La3Au3AsP2H3 (space group R3)
functional: PET-MAD-S 1.6 (machine-learned potential)
elastic stiffness constant C44: 38.47 GPa
polycrystalline Poisson's ratio ν (Hill average): 0.314
longitudinal sound velocity vl (polycrystalline): 3.819 km/s
polycrystalline transverse sound velocity: 1.988 km/s
θD from elastic constants: 252.3 K

AgIn2BiSe2 (space group I-4m2)
functional: DFT-PBEsol
elastic stiffness constant C44: 16.96 GPa
polycrystalline Poisson's ratio ν (Hill average): 0.370
longitudinal sound velocity vl (polycrystalline): 3.150 km/s
polycrystalline transverse sound velocity: 1.430 km/s
θD from elastic constants: 153.4 K

CoCu4Ni5 (space group P4/mmm)
functional: PET-OMat-S (machine-learned potential)
elastic stiffness constant C44: 111.0 GPa
polycrystalline Poisson's ratio ν (Hill average): 0.319
longitudinal sound velocity vl (polycrystalline): 5.538 km/s
polycrystalline transverse sound velocity: 2.858 km/s
θD from elastic constants: 426.9 K

B6NP4As (space group P3m1)
functional: GFN1-xTB (tight binding)
elastic stiffness constant C44: 110.0 GPa
polycrystalline Poisson's ratio ν (Hill average): 0.222
HV (empirical estimate): 18.36 GPa
longitudinal sound velocity vl (polycrystalline): 9.953 km/s
polycrystalline transverse sound velocity: 5.947 km/s
θD from elastic constants: 876.3 K

CoIrZr2 (space group P4/mmm)
functional: PET-OMat-S (machine-learned potential)
elastic stiffness constant C44: 53.62 GPa
polycrystalline Poisson's ratio ν (Hill average): 0.390
longitudinal sound velocity vl (polycrystalline): 4.616 km/s
polycrystalline transverse sound velocity: 1.957 km/s
θD from elastic constants: 254.7 K

LaOSc (space group P4/nmm)
functional: MACE-MPA-0 (machine-learned potential)
elastic stiffness constant C44: 5.17 GPa
polycrystalline Poisson's ratio ν (Hill average): 0.340
longitudinal sound velocity vl (polycrystalline): 3.649 km/s
polycrystalline transverse sound velocity: 1.798 km/s
θD from elastic constants: 203.7 K

As5In6Sb (space group P3m1)
functional: DFT-PBEsol
elastic stiffness constant C44: 21.90 GPa
polycrystalline Poisson's ratio ν (Hill average): 0.300
HV (empirical estimate): 3.677 GPa
longitudinal sound velocity vl (polycrystalline): 3.900 km/s
polycrystalline transverse sound velocity: 2.084 km/s
θD from elastic constants: 224.9 K

Mo2V5 (space group I4/mmm)
functional: PET-OMat-S (machine-learned potential)
elastic stiffness constant C44: 13.48 GPa
polycrystalline Poisson's ratio ν (Hill average): 0.418
longitudinal sound velocity vl (polycrystalline): 5.628 km/s
polycrystalline transverse sound velocity: 2.108 km/s
θD from elastic constants: 294.8 K

Al2CuGaRu2 (space group I4/mmm)
functional: PET-OMat-S (machine-learned potential)
elastic stiffness constant C44: 85.12 GPa
polycrystalline Poisson's ratio ν (Hill average): 0.275
longitudinal sound velocity vl (polycrystalline): 5.834 km/s
polycrystalline transverse sound velocity: 3.251 km/s
θD from elastic constants: 451.3 K

Co3Ru3TaTi (space group P-4m2)
functional: SevenNet-0 (machine-learned potential)
elastic stiffness constant C44: 54.39 GPa
polycrystalline Poisson's ratio ν (Hill average): 0.417

AlCa2Zn7 (space group P-4m2)
functional: SevenNet-0 (machine-learned potential)
elastic stiffness constant C44: 19.12 GPa
polycrystalline Poisson's ratio ν (Hill average): 0.388
longitudinal sound velocity vl (polycrystalline): 3.831 km/s
polycrystalline transverse sound velocity: 1.640 km/s
θD from elastic constants: 206.0 K

In2MgP2 (space group P6_3/mmc)
functional: PET-OMAD-S (machine-learned potential)
elastic stiffness constant C44: 22.47 GPa
polycrystalline Poisson's ratio ν (Hill average): 0.290
longitudinal sound velocity vl (polycrystalline): 4.587 km/s
polycrystalline transverse sound velocity: 2.495 km/s
θD from elastic constants: 293.7 K

Al4CoCu2 (space group R-3m)
functional: EAM (force field)
remark: doubtful: it relaxed to a cell whose proportions differ from the given one's by over 8%
elastic stiffness constant C44: 32.86 GPa
polycrystalline Poisson's ratio ν (Hill average): 0.336
longitudinal sound velocity vl (polycrystalline): 5.473 km/s
polycrystalline transverse sound velocity: 2.723 km/s
θD from elastic constants: 372.9 K

Ni5Pd (space group P-62m)
functional: SevenNet-0 (machine-learned potential)
elastic stiffness constant C44: 60.92 GPa
polycrystalline Poisson's ratio ν (Hill average): 0.353
longitudinal sound velocity vl (polycrystalline): 5.587 km/s
polycrystalline transverse sound velocity: 2.660 km/s
θD from elastic constants: 393.4 K

UAsTe (space group P4/nmm)
functional: MACE-MPA-0 (machine-learned potential)
elastic stiffness constant C44: 44.15 GPa
polycrystalline Poisson's ratio ν (Hill average): 0.279
longitudinal sound velocity vl (polycrystalline): 3.481 km/s
polycrystalline transverse sound velocity: 1.929 km/s
θD from elastic constants: 218.7 K

CdP4Sc4Se (space group R3m)
functional: PET-MAD-S 1.6 (machine-learned potential)
elastic stiffness constant C44: 12.51 GPa
polycrystalline Poisson's ratio ν (Hill average): 0.407
longitudinal sound velocity vl (polycrystalline): 5.170 km/s
polycrystalline transverse sound velocity: 2.046 km/s
θD from elastic constants: 231.7 K

BaCd2Sr (space group R3m), on the lattice of BaSrZn2
functional: DFT (r2SCAN)
elastic stiffness constant C44: 2.55 GPa

LuFe2CoC (space group P4/mmm)
functional: SevenNet-l3i5 (machine-learned potential)
remark: doubtful: the cell is unstable against strain in DFT
elastic stiffness constant C44: 51.95 GPa
polycrystalline Poisson's ratio ν (Hill average): 0.356
longitudinal sound velocity vl (polycrystalline): 5.471 km/s
polycrystalline transverse sound velocity: 2.583 km/s
θD from elastic constants: 380.6 K

IrCo2CuGa4 (space group R-3m)
functional: MACE-MPA-0 (machine-learned potential)
elastic stiffness constant C44: 26.93 GPa
polycrystalline Poisson's ratio ν (Hill average): 0.411
longitudinal sound velocity vl (polycrystalline): 4.456 km/s
polycrystalline transverse sound velocity: 1.728 km/s
θD from elastic constants: 248.2 K

Pd2Ag (space group I4/mmm)
functional: EAM (force field)
elastic stiffness constant C44: 56.60 GPa
polycrystalline Poisson's ratio ν (Hill average): 0.377
longitudinal sound velocity vl (polycrystalline): 4.248 km/s
polycrystalline transverse sound velocity: 1.887 km/s
θD from elastic constants: 254.7 K

Au2CuSnTe4 (space group I-42m)
functional: PET-MAD-S 1.6 (machine-learned potential)
elastic stiffness constant C44: 21.81 GPa
polycrystalline Poisson's ratio ν (Hill average): 0.384
longitudinal sound velocity vl (polycrystalline): 3.111 km/s
polycrystalline transverse sound velocity: 1.349 km/s
θD from elastic constants: 145.4 K

Cr3Sb2V3 (space group R32)
functional: SevenNet-l3i5 (machine-learned potential)
elastic stiffness constant C44: 36.59 GPa
polycrystalline Poisson's ratio ν (Hill average): 0.402
longitudinal sound velocity vl (polycrystalline): 5.473 km/s
polycrystalline transverse sound velocity: 2.214 km/s
θD from elastic constants: 309.9 K

Sc2ZrCo3 (space group P4/mmm)
functional: MACE-MPA-0 (machine-learned potential)
elastic stiffness constant C44: 46.28 GPa
polycrystalline Poisson's ratio ν (Hill average): 0.300
longitudinal sound velocity vl (polycrystalline): 5.536 km/s
polycrystalline transverse sound velocity: 2.957 km/s
θD from elastic constants: 393.1 K

Hf2In2C (space group R-3m)
functional: PET-MAD-S 1.6 (machine-learned potential)
elastic stiffness constant C44: 33.00 GPa
polycrystalline Poisson's ratio ν (Hill average): 0.257
longitudinal sound velocity vl (polycrystalline): 4.091 km/s
polycrystalline transverse sound velocity: 2.341 km/s
θD from elastic constants: 288.9 K